zinc blende GaN with Be on 8.33% of the cation sites and Ge on 8.33% of the cation sites, stress-free, one quasi-random Ga40Be4Ge4N48 cell
functional: LDA
remark: not checked against measurements
cell length a: 4.411 Å

rock salt GaN with Fe on 8.33% of the cation sites, stress-free, one quasi-random Ga44Fe4N48 cell
functional: PBEsol
remark: not checked against measurements; an electronic state is unsure
cell length a: 4.220 Å

layered hexagonal (held flat) AlN with Sb on 4.17% of the cation sites, stress-free, one quasi-random Al46Sb2N48 cell
functional: LDA
remark: not checked against measurements
cell length a: 3.308 Å
unit-cell dimension along the c axis: 4.168 Å

Hf (No. 194)
functional: RPBE
cell length a: 3.231 Å
length of lattice vector c: 5.106 Å

polar orthorhombic (Pca21) ZrO2 with La on 3.12% of the cation sites, Sc on 3.12% of the cation sites and compensating vacancies on 1.56% of the O sites, stress-free, one quasi-random Zr30LaScO63 cell
functional: r2SCAN
remark: not checked against measurements
cell length a: 5.293 Å
lattice parameter b: 5.079 Å
unit-cell dimension along the c axis: 5.120 Å

HfO2:K (Pca2₁, 6.25% cation-site substitution, 4.69% of O sites vacant for charge balance), unstressed, disorder represented by a single Hf30K2O61 quasirandom cell
functional: r2SCAN
remark: not checked against measurements; the polar phase is strongly distorted
cell length a: 5.229 Å
lattice parameter b: 5.048 Å
unit-cell dimension along the c axis: 5.115 Å

zinc-blende-type GaN alloyed with Ca and Sn at cation fractions of 25% and 25%, respectively, unstressed, disorder represented by a single Ga24Ca12Sn12N48 quasirandom cell
functional: LDA
remark: not checked against measurements
cell length a: 4.744 Å

Fe-substituted AlN in the layered hexagonal phase, kept flat, with Fe at 16.7% cation-site occupancy, unstressed, disorder represented by a single Al40Fe8N48 quasirandom cell
functional: r²SCAN+rVV10
remark: not checked against measurements; an electronic state is unsure
cell length a: 3.318 Å
unit-cell dimension along the c axis: 4.158 Å

rutile TiO2 with 1 Ti replaced by P and 1 O by N in a supercell of 16 formula units, energetically most favorable arrangement found, stress-free monoclinic cell (Cm), referred to ideal rutile axes with a ≤ b
functional: PBEsol
remark: not checked against measurements; the rutile cell is partly reconstructed; the rutile cell can't hold a distortion that may lower it
a-axis length: 4.609 Å
b: 4.662 Å
length of lattice vector c: 2.942 Å
volume per f.u.: 31.60 Å^3
max. cell-angle deviation from 90°: 0.1 °

rock salt GaN with Ca on 16.7% of the cation sites and Nb on 8.33% of the cation sites, stress-free, one quasi-random Ga36Ca8Nb4N48 cell
functional: PBEsol
remark: not checked against measurements
cell length a: 4.429 Å

In/Y co-doped rocksalt AlN with 16.7% In and 16.7% Y on the cation sites, unstressed, disorder represented by a single Al32In8Y8N48 quasirandom cell
functional: r2SCAN
remark: not checked against measurements
cell length a: 4.363 Å

anatase TiO2 with 1 Y for Ti and 1 V for Ti in 16 formula units, lowest arrangement found, stress-free, space group P1, the ideal anatase cell's axes a ≤ b
functional: LDA
remark: not checked against measurements
a-axis length: 3.748 Å
b: 3.755 Å
length of lattice vector c: 9.658 Å
volume per f.u.: 33.98 Å^3
max. cell-angle deviation from 90°: 0.8 °